DFT results

At the r2SCAN level, Hf interface diffusion at the Ru(0001) ∥ TiN(111) CSL interface (Ti termination) (lattices matched 16:13 by surface cells, in-plane rotation 13.9°, TiN lattice strained to fit by 0.3% and 0.3%) (remark: this method missed its lab check; an idealized interface) shows an Em of the substitutional Hf–Ru vacancy pair along [2-1-10] of 2.61 eV and an Em of the substitutional Hf–Ru vacancy pair along [01-10] of 2.61 eV.